[HSE06 on r²SCAN geometries] non-crystalline In–Ga–Zn oxide with [In]:[Ga]:[Zn] = 1:2:1, In atom (bonded to 6 O; 3.64 Å from the defect) at interstitial H (charge -1; as a hydroxyl; nearest metals Ga at 2.5 Å, Ga at 2.5 Å, Ga at 2.8 Å, In at 2.8 Å and In at 3.0 Å) (remark: such values missed their lab check, which had only other elements; a learned potential made the glass; it may ionize in a larger cell; metals trap two of the electrons, and in HSE06 such forms are almost never as stable as charge +1; includes a lasting rearrangement of the glass): indium-115 quadrupolar coupling C_Q = 167 MHz
[r²SCAN+rVV10] a free-standing (100) film of 6 cation layers cut from polar orthorhombic (Pca21) ZrO2, polar axis c, 1×2 cell, bare, doped with 1 La for Zr and 1 F for O per 51 Å² cell, dopants in the middle layers (remark: not checked against measurements; the k-mesh can miss a band edge): higher of the two faces' vacuum levels minus the valence band edge energy = 7.58 eV, lower of the two faces' vacuum levels minus the valence band edge energy = 7.29 eV, electron affinity referenced to the higher of the slab's two vacuum levels = 3.76 eV, electron affinity (E_vac − EC), lower-E_vac surface = 3.47 eV, theoretical band gap (counting any surface states) = 3.82 eV
[harmonic transition-state theory on RPBE//rev-vdW-DF2] reaction Ni(CH2CHCH2)(Cp)* + H* → Ni(CH2CHCH2)* + CpH* on Si-terminated NiSi2(111) precovered with 5.2 H per nm², periodic surface cell of 1.15 square nanometres (remark: the barrier may be too high, as the path starts above the reactants' lowest state; the barrier may be too low, as DFT didn't follow the whole path; a lower path may have been missed; DFT didn't follow the whole path; may be too fast, as any rise to the separated fragments isn't counted): log10 k_fwd (s⁻¹ per site, unit coverages) at 200 °C = -0.4, log10 k_fwd (s⁻¹ per site, unit coverages) at 300 °C = 2.0, log10 k_fwd (s⁻¹ per site, unit coverages) at 400 °C = 3.8
[r²SCAN+rVV10] ZrO2 in the orthorhombic Pbcn structure with 6.25% Ba and 12.5% Nb substitution on the cation sublattice, zero external stress, random alloy modelled by one Zr26Nb4Ba2O64 SQS: volume per cation site = 36.74 Å^3
[r²SCAN on r²SCAN+rVV10 geometries] distorted cubic TaN(100) without adsorbates, Si atom (bonded to H and 3 N, and to N of the surface) of intact adsorbed SiH(NMe2)3, θ = 0.65 nm⁻² (remark: the thin slab distorts; the surface is metastable, as it has a lower form): Si Bader charge (ground state) = 2.88 e, QTAIM charge of Si in the presence of the core hole, including the hole's charge = 2.23 e, Bader electron gain ΔN of the adsorbate in response to core ionization (overestimates the transferred charge) = 0.90
[r²SCAN] amorphous In-Ga-Zn oxide (In:Ga:Zn = 3:2:1), O atom (bonded to 2 In, 1 Ga and 1 Zn; to 2 In and 1 Ga without the defect; 3.22 Å from the defect) at an O vacancy holding one H (charge +1; as H on metal; the missing O was bonded to 1 In, 1 Ga and 2 Zn; nearest metals Ga at 1.9 Å, Zn at 2.3 Å, In at 2.5 Å, Zn at 2.6 Å and Ga at 3.2 Å) (remark: such values missed their lab check; a learned potential made the glass; includes a lasting rearrangement of the glass): ¹⁷O quadrupolar coupling constant C_Q = -1.82 MHz, ηQ = 0.76
[DD-PBE0 on r²SCAN geometries] Rh atom inserted into amorphous Y2Si2O7, q = +1, cell-to-cell mean (remark: not checked against measurements; a learned potential made the glass): migration energy barrier to a distance of 10 Å, referenced to the lowest site = 2.75 eV
[r²SCAN on r²SCAN+rVV10 geometries] AlN(0001), with three F for every four top Al atoms, intact adsorbed AlMe3, coverage 1.00 per nm² (remark: the slab has an unscreened polarization field; a bond of the surface opens): E_vac(with adsorbate) − E_vac(without adsorbate) = 0.28 eV
[RPBE//r²SCAN+rVV10] bare W(110) surface, reaction WCl5 → WCl4* + Cl* (dissociative adsorption), 1.13 nm² simulation cell (remark: r2SCAN+rVV10 missed its lab check on barriers; a barrierless path may exist; a lower path may exist): activation barrier relative to the adsorbed state = 0.38 eV, transition-state energy relative to the separated reactants = -3.16 eV, energy barrier of the reverse step = 0.39 eV
[optB86b-vdW on r²SCAN geometries] NiAl (space group Pm-3m), Os migration by the vacancy mechanism, starting from Os on Al's site and a vacancy of Al, whose lowest pair has Os moved to Ni's site, rich limits set by the pure elements or spontaneous vacancies, ignoring other compounds (remark: the same calculation in r2SCAN missed its lab check; a lower, disordered structure isn't counted; an upper bound; diffusion in real samples may be far faster): activation energy of diffusion with equilibrium vacancies, Ni-rich = 2.45 eV, activation energy of diffusion with equilibrium vacancies, Al-rich = 3.51 eV
[LAK on r²SCAN geometries] non-crystalline In–Ga–Zn oxide with [In]:[Ga]:[Zn] = 5:1:6, hydroxyl's H at interstitial H (charge +1) (remark: such values missed their lab check, which had only other elements; a learned potential made the glass; some sites aren't minima in HSE06; some sites include a lasting rearrangement of the glass): magnitude of the ²H NQCC C_Q, 30-site average = 0.238 MHz, minimum magnitude of the ²H quadrupolar coupling constant C_Q over 30 sites = 0.122 MHz, highest absolute value of C_Q(²H) across 30 sites = 0.305 MHz, standard deviation (1σ) of the magnitude of the ²H quadrupolar coupling constant C_Q over 30 sites = 0.053 MHz, mean magnitude of the ²H quadrupolar coupling constant C_Q over the 11 sites whose O is bonded to 2 In and 1 Zn = 0.241 MHz, average of abs(C_Q) for hydrogen-2 over the 7 sites where the O it is bound to is bonded to 3 In = 0.239 MHz
[DFT-LDA] an SnS-type monolayer of GeSe, at -4% biaxial strain, in a form that is relaxed from a start with the two planes slid opposite ways, and the metals close together between the chalcogens, on the polar form's lattice (remark: not checked against measurements; the gap closes, so it's sensitive to the k-mesh): total-energy difference E − E(polar) = 52.37 meV per 4-atom cell
[ωB97X-D3(BJ)] the reactant complex of the gas-phase protolysis InCl3 + HBr → InBrCl2 + HCl, singlet: hydrogen–chlorine distance for the bond that the reaction forms = 2.92 angstrom, H-Cl Mayer bond order (bond formed by the reaction) = 0.00
[HSE06-D3(BJ)//r²SCAN+rVV10] HfF4(100) with a single HfF4 unit added, reaction Hf(OCH3)* + F* + CH3OH(g) → Hf(OCH3)2* + HF(g) at the added Hf atom (originally bonded to 6 F), in-plane supercell area: 1.52 nm2 (remark: not checked against measurements): energy of reaction for ligand uptake = 0.04 eV
[r²SCAN ΔSCF on r²SCAN+rVV10 geometries] am-HfO2 with a surface OH concentration of 6.7 per nm², N atom (in C9H17N2Zr; bonded to 2 C and Zr) of the adsorbed product of the step O-H* + ZrCp(NMe2)3 → O-Zr(C5H5)(NMe2)2* + HNMe2, θ = 0.84 nm⁻² (remark: not checked against measurements; one small patch, and a learned potential made the glass; the product may have lower forms): N 1s chemical shift relative to N bonded to 2 C and Zr in gaseous cyclopentadienyltris(dimethylamido)zirconium, averaged over 3 such atoms = -0.96 eV, initial-state part of the N 1s shift (relative to N bonded to 2 C and Zr in gaseous ZrCp(NMe2)3, a mean over 3 such atoms) = -0.16 eV, final-state (screening) part of the N 1s shift (relative to N bonded to 2 C and Zr in gaseous ZrCp(NMe2)3, a mean over 3 such atoms) = -0.80 eV
[RPBE ΔSCF on r²SCAN+rVV10 geometries] pristine Ta(110), C atom (bonded to 3 H and C; one of 2 alike) of intact adsorbed iPrOH, θ = 0.81 nm⁻² (remark: at best metastable, as a reacted form is lower): C 1s core-level binding energy relative to EF (calibrated against one experimental peak) = 285.42 eV
[RPBE on r²SCAN+rVV10 geometries] short-circuited Ru(0001)/ZrO2(111)/Ru(0001) capacitor with a polar Pca2_1 film, 6 cation planes thick, hcp Ru strained to fit the film, abrupt single-domain model, polarization counted from cubic fluorite, with 1/2 O added and 1/2 H added for each outermost cation at its top interface, at the bottom electrode (remark: the same calculation in r2SCAN+rVV10 missed its lab check; includes any change in the interface's bonding): switching-induced shift of the electron injection barrier (P away from minus toward the electrode) = -0.18 eV
[r²SCAN] non-crystalline In–Ga–Zn oxide with [In]:[Ga]:[Zn] = 5:1:3, In atom (bonded to 6 O; 3.64 Å from the defect) at an O vacancy (charge +2; the missing O was bonded to 1 In, 1 Ga and 1 Zn; nearest metals Ga at 1.8 Å, Zn at 2.1 Å, In at 2.4 Å, Zn at 3.3 Å and In at 3.4 Å) (remark: not checked against measurements; a learned potential made the glass; without the cell's charged background, about 0.2 eV higher per unit of positive charge; with the core hole its sign may differ): initial-state In 1s core-level binding energy shift relative to the In average in the defect-free film = -0.43 eV, initial-state ΔBE(In 1s) vs. the same atom without the defect = 0.04 eV
[HSE06 ΔSCF on r²SCAN+rVV10 geometries] pristine Si0.5Ge0.5(100) with buckled dimers in a p(2×2) arrangement, O atom (bonded to H and C) of intact adsorbed acetylacetone (enol), θ = 0.82 nm⁻² (remark: not checked against measurements; one random arrangement of the alloy): core-level O 1s binding-energy shift relative to O bonded to H and C in gaseous Hacac = -1.73 eV
[r²SCAN] amorphous In-Zn oxide (In:Zn = 1:1), O atom (bonded to 3 In and 1 Zn; 3.27 Å from the defect) at an O vacancy holding one H (charge +1; as H on metal; the missing O was bonded to 1 In and 2 Zn; nearest metals Zn at 1.8 Å, Zn at 1.9 Å, In at 2.4 Å, In at 3.4 Å and Zn at 3.5 Å) (remark: not checked against measurements; a learned potential made the glass; without the cell's charged background, about 0.2 eV higher per unit of positive charge; with the core hole its sign may differ): initial-state O 1s core-level binding energy shift relative to the O average in the defect-free film = 0.45 eV, initial-state ΔBE(O 1s) vs. the same atom without the defect = 0.11 eV
[DD-PBE0 on HSE06 geometries] tetragonal rutile SnO2, Ag substitutional on Sn, charge 0, spin 1/2, about C2h symmetry, nucleus: Sn with 6 O at 2.06 to 2.07 Å, 5.73 Å from the atom with the most spin, mean of 4 alike: N↑ − N↓ in the atom's Voronoi cell = 0.000 electrons
[binary-encounter-Bethe (BEB) theory on G0W0 levels//ωB97X-D3(BJ)] gaseous [AlF3]2, name: aluminium trifluoride dimer (remark: not checked against measurements): total ionization cross section at an incident electron energy of 20 eV = 1.10 Å², total ionization cross section at an incident electron energy of 30 eV = 4.36 Å², total ionization cross section at an incident electron energy of 50 eV = 8.01 Å², total ionization cross section at an incident electron energy of 70 eV = 9.62 Å², total ionization cross section at an incident electron energy of 100 eV = 10.4 Å², total ionization cross section at an incident electron energy of 200 eV = 9.63 Å²
[r²SCAN+rVV10//rev-vdW-DF2] HCO* dissociation into CH* and O* on Si-terminated Mo3Si(110) with 11.1 preadsorbed C atoms per nm², periodic surface cell of 1.35 square nanometres (remark: the same calculation in rev-vdW-DF2 missed its lab check on clean surfaces' barriers; the layer has a lower arrangement that the search missed; the surface itself rearranges; counts from the reactant's rearranged layer; may include a further rebuilding of the surface): transition-state energy relative to that on the clean surface, both referenced to the gas phase = -0.29 eV
[ωB97M-V//r²SCAN+rVV10] β-ZrF4(100) carrying one extra ZrF4 formula unit, ligand transfer F* + HBr → Br* + HF, which hands Br to the added Zr atom (originally bonded to 6 F), in-plane supercell area: 1.54 nm2 (remark: not checked against measurements): energy of the deepest minimum found relative to the separated reactants = -0.51 eV, reaction energy from the strongest-bound state located to the separated products = 0.82 eV
[TASK on r²SCAN geometries] heavily magnesium-doped SiGe (F-43m, 1.5×10²¹ dopant atoms/cm³ on 6.25% of the silicon sites), ordered alloy, neutral dopants in a periodic supercell, undoped r2SCAN lattice parameters, without SOC (remark: not checked against measurements; one dopant per cell can't show mixed charge states): number of free holes per dopant atom = 2
[r²SCAN on HSE06 geometries] 4H-SiC (space group #186), B–Ga complex (B_Si–Ga_Si), 4H polytype, charge -1, spin 1/2, on the hexagonal site of Si and the hexagonal site of Si, about C1 symmetry, nucleus: C with 4 Si at 1.88 to 1.89 Å, 2.96 Å from the atom with the most spin (remark: in a test radical the isotropic part was over 25% off the all-electron value): ¹³C Fermi contact term a = 12.2 MHz, dipolar ¹³C hyperfine coupling constant T (A∥ = a_iso + 2T) = 6.86 MHz
[ωB97M-V/SMD//B3LYP-D4] the second transition state in the aqueous cleavage of the Ge-Ge bond of GeH2(GeH3)-GeH3 (a cluster model of germanium) by HF2⁻, 4 further explicit waters, etchant at 1 mol/L, direct path with no adduct; at this point: H transfer (remark: the vibrations don't confirm a saddle): Ge–Ge(leaving group) Wiberg bond index = 0.05, IAO atomic charge at the Ge centre = 0.70 e, IAO-derived partial atomic charge on the Ge being displaced = -0.18 e
[optB88-vdW on rev-vdW-DF2 geometries] clean (100) facet of TiN, ordered monolayer of the carboxylic acid C7H5F9O2 (R-COOH → RCOO* + ½ H2, R = 1H,1H,2H,2H-perfluorohexyl), 3.2 molecules/nm², 2 per cell (remark: this kind of calculation missed its lab check; such changes were mostly too negative; noisy by about 0.05 eV): Φ_coated − Φ_uncoated = 1.19 eV
[r²SCAN+rVV10] β-Ga2O3(010), bare, reaction TiCl4 → TiCl3* + Cl* (dissociative adsorption), 1.37 nm² simulation cell (remark: other bonds change too): ZPE(product) − ZPE(separated reactants) = 0.04 eV
[PBEsol on HSE06 geometries] indium gallium zinc oxide InGaZnO4 (space group #10), Rh substitutional on Ga, Ga and Zn ordered in rows, charge -1, spin 1/2, about Cs symmetry, nucleus: Zn with 4 O at 1.95 to 1.99 Å, 3.14 Å from the atom with the most spin, mean of 2 alike (remark: the sign means little, as η is near 1): zinc-67 nuclear quadrupole coupling constant (NQCC) = 7.39 MHz
[binary-encounter-Bethe (BEB) theory on Hartree-Fock orbitals with an ωB97M-V threshold] gaseous RuMe2, name: dimethylruthenium (remark: not checked against measurements): total ionization cross section at an incident electron energy of 8 eV = 0.0822 Å², total ionization cross section at an incident electron energy of 10 eV = 0.658 Å², total ionization cross section at an incident electron energy of 12 eV = 1.43 Å², total ionization cross section at an incident electron energy of 15 eV = 2.99 Å²
[r²SCAN on HSE06 geometries] c-Si, S–N complex (S_Si–N_i), charge 0, spin 1/2, about Cs symmetry, nucleus: Si with 4 Si at 2.36 to 2.37 Å, 3.8 Å from the atom with the most spin, mean of 2 alike (remark: the cell is far too small for this state; the isotropic part lacks core polarization): isotropic part of the ²⁹Si hyperfine tensor = -22.0 MHz, ²⁹Si dipolar hyperfine coupling T (A∥ = a_iso + 2T) = -1.08 MHz